| Crystal | Functional | Excess volume per area [Å] | Shortest Al-Al distance [Å] | Shortest Al-Ru distance [Å] | Shortest Ru-Ru distance [Å] |
|---|---|---|---|---|---|
| asymmetric 51.7° grain boundary (6 -8 5)/(2 0 -1) (Σ25) in CsCl-type RuAl | r²SCAN | 0.28 | 2.48 | 2.37 | 2.46 |